magnesium cadmium zinc telluride (MgCd₃Zn₂Te₆) (space group Cm) | HSE06 | calculated band gap: 1.81 eV
rubidium palladium nickel hydride (Rb₂PdNiH₆) (space group P-3m1) | MACE-MPA-0 (machine-learned potential) | volume: 14.9 Å³/atom
C14H12Ag2F6N4S4 (space group P-1) | DD-PBE0 | calculated band gap: 3.82 eV
CuSbN2 (space group I-42d) | PET-OMAD-S (machine-learned potential) | bulk modulus: 135 GPa
HfTiSi4 (space group F222) | PBEsol | volume: 14.8 Å³/atom
87R-SiC, -0.75% uniaxial strain along [1-100] | HSE06 | calculated smallest direct gap: 4.087 eV | energy relative to the unstrained cell: 0.902 meV/atom | uniaxial stress, positive in tension: -3.755 GPa [measured: unstrained SiC (cubic, F-43m): smallest direct gap = 6.0 eV (300 K)]
NbWMo intermetallic (space group C2/m), at 16 GPa | PBEsol (remark: doubtful: the average over energy may be far from the value at the Fermi level itself, and can even change the other way) | density of states within about 0.2 eV of the Fermi level: 0.463 states/eV per atom
Ta₂InSe₂S₂ (space group Cc), Cc order with 71% unlike pairs | PET-OMat-S (machine-learned potential) | formation energy: -0.86 eV/atom
Co2AgPd (space group P21/m) | PBEsol (remark: without LO-TO splitting) | highest zone-center phonon: 286 cm-1
normal spinel MgAl₂O₄, +0.75% uniaxial strain along [111] | AM05 | calculated smallest direct gap: 5.294 eV
palladium tantalum fluoride (PdTaF₆) (space group Fm-3m) | r²SCAN | lattice constant a: 8.582 Å | density: 4.218 g/cm³ | mean distance to the nearest neighbour: 1.967 Å
La₃Mg₄Sc intermetallic (space group P4/mmm) | rMS-RPBEl | density of states within about 0.2 eV of the Fermi level: 0.996 states/eV per atom